Simulation summary

We ran HSE06 on r2SCAN geometries on an O atom (bonded to 4 In; 3.61 Å from the defect) at an O vacancy holding one H (charge -1; as H on metal; the missing O was bonded to 4 In; nearest metals In at 1.7 Å, In at 1.9 Å, In at 2.2 Å, In at 3.1 Å and In at 3.7 Å) in amorphous multicomponent oxide with In, Ga and Zn cations in a mole ratio of 10:1:1 (remark: such values missed their lab check; a learned potential made the glass; it may ionize in a larger cell; metals trap two of the electrons, and in HSE06 such forms are almost never as stable as charge +1) and found that its ¹⁷O QCC (C_Q) is -0.87 MHz.
We ran HISS on the V_O defect in cubic yttrium(III) oxide (M_tot = 0 μ_B at q = 0, M_tot = 1 μ_B at q = -1) (remark: the host also self-traps holes; such values missed their lab check) and found that its spectral width of the emission at T = 0 K (h⁺ capture, initial q = -1) is 0.48 eV.
When an N dangling bond (backed by three Ga) with added H near the interface of SiO2 on the polar faces of GaN (1.1 Å into the GaN from interface 2, the N face, (000-1), of GaN against SiO2) is calculated with r2SCAN meta-GGA (remark: one site in one model; shallow levels aren't counted; a lower structure may be missing), the stable charge state for EF from EV to EC in GaN is 0.00 e.
When the Mo + Pd system (two neutral atoms in free space) (head-on impact, CM-frame energies, lowest electronic state obtained) is calculated with scalar-relativistic CCSD(T) (remark: not checked against measurements), the distance of closest approach at 10 eV is 1.597 Å, the distance of closest approach at 30 eV is 1.382 Å, the distance of closest approach at 100 eV is 1.136 Å, the distance of closest approach at 300 eV is 0.914 Å, the distance of closest approach at 1000 eV is 0.688 Å and the distance of closest approach at 3000 eV is 0.4879 Å.
When N adsorbed on a freestanding WS2 monolayer (coverage 0.72 per nm², reacted: NS (with S from the surface, on W)) is calculated with rev-vdW-DF2//r2SCAN+rVV10 (remark: not checked against measurements; other products may be lower), the energy of reactive adsorption from the gas phase, negative for exothermic adsorption is -3.13 eV.
When the gas-phase reaction ReCp(C2H4)(CO)2 → ReCp(C2H4)(CO) + CO is calculated with a collision-limit estimate on CCSD(T)//PBE0-D3(BJ) (remark: not checked against measurements), the log₁₀ of the upper-bound high-pressure-limit rate coefficient in s⁻¹ at 200 °C is -7.6, the log₁₀ of the upper-bound high-pressure-limit rate coefficient in s⁻¹ at 300 °C is -3.1 and the log₁₀ of the upper-bound high-pressure-limit rate coefficient in s⁻¹ at 400 °C is 0.1.
When the Zn + Kr system (two neutral atoms in free space) (lowest state found, E(AB) − E(A) − E(B)) is calculated with scalar-relativistic r2SCAN (remark: not checked against measurements), the interaction potential at an internuclear distance of 2 Å is 3.084 eV, the interaction potential at an internuclear distance of 2.2 Å is 1.729 eV, the interaction potential at an internuclear distance of 2.4 Å is 0.990 eV, the interaction potential at an internuclear distance of 2.6 Å is 0.568 eV, the interaction potential at an internuclear distance of 2.8 Å is 0.322 eV and the interaction potential at an internuclear distance of 3 Å is 0.178 eV.
We ran r2SCAN+rVV10 on a single Cu adatom at an A-type step on Cu(111) with 50% Zn in the edge row, at every other site (remark: this method missed its lab check on barriers; the added element's arrangement is assumed) and found that its diffusion barrier for hops on the terrace above the step is 0.063 eV, its hop barrier for an adatom attached at the step's foot, moving along the step is 0.355 eV, its step-descent barrier by hopping, from the upper step edge is 0.616 eV, its ES barrier for descent by hopping, E_saddle(step) − E_saddle(terrace) is 0.546 eV, its descent saddle-point energy for the exchange mechanism, relative to the upper-edge adsorption site is 0.288 eV and its Ehrlich–Schwöbel barrier via atomic exchange (saddle-point energy at the step minus that on the terrace) is 0.218 eV.
When a Zn atom (bonded to 4 O; 2.62 Å from the defect) at interstitial H (charge +1; as a hydroxyl; nearest metals Zn at 2.6 Å, Zn at 2.6 Å, Zn at 2.7 Å, In at 2.9 Å and Ga at 3.1 Å) in amorphous InGaZnO4 quenched at 270 K/ps is calculated with r2SCAN meta-GGA (remark: not checked against measurements; a learned potential made the glass; without the cell's charged background, about 0.2 eV higher per unit of positive charge; with the core hole its sign may differ), the Zn 1s BE shift (initial state only) vs. mean Zn BE of the defect-free film is 0.50 eV and the Zn 1s BE shift (initial state only, same atom, defective minus pristine) is 0.15 eV.
We ran HSE06-D3(BJ)//r2SCAN+rVV10 on the reaction O-H* + HfI4 → O-HfI3* + HI at a full inhibitor layer of (dimethylamino)trimethylsilane (bound by SiMe3(NMe2) + H* → SiC3H9* + C2H7N; 2.5 per nm²), less one molecule per cell, on amorphous HfO2 with 6.7 OH per 100 Å² of surface (cell footprint 1.19 nm²) (remark: not checked against measurements; a higher saddle may lie on the way; a lower path may exist; one patch of a glass that a learned potential made; the top may be a constrained point on the way into the layer) and found that its saddle-point energy relative to the isolated reactants is -1.12 eV and its transition-state energy difference between the inhibited and uninhibited surfaces (inhibited − uninhibited, each at its best site) is 1.49 eV.
When the reaction Si-N + HF → Si-F + H-N of one molecule with one Si-N bond in amorphous SiOCN with 11% H (modelled as Si40O40N18C10H14) (at one 1.72 Å bond picked as typical, with the attacked Si bonded to 2 O and 2 N, and the leaving N to 3 Si at angles of 118° and 118° to the bond, at the transition state) is calculated with r2SCAN+rVV10 (remark: the glass is a bond-switching model; other bonds change too; the highest of 2 saddles; the attacked bond doesn't fully break), the atoms-in-molecules (AIM) charge on the Si undergoing attack is 3.20 e, the net Bader charge on the departing N is -2.06 e, the Bader charge of the fluorine from the molecule is -0.85 e and the net atomic charge of the transferred H from Bader analysis is 0.47 e.
We ran r2SCAN meta-GGA on Be_Al at the (110) APB in aluminium arsenide (space group F-43m) (after a lateral shift from the ideal structure, charge state -1) (remark: not checked against measurements) and found that its E_seg at the site nearest the fault plane, negative for binding is 0.162 eV and its minimum segregation energy among sites near the fault, negative if attractive is -0.011 eV.